First-principles data

## HgZn<sub>2</sub>Se<sub>3</sub> (space group Cc), interstitial selenium, Δμ at the growth limit of lowest defect ΔH<sub>f</sub>
r2SCAN+rVV10 with HSE06 band edges results
defect formation enthalpy with the Fermi energy at midgap: 2.08 eV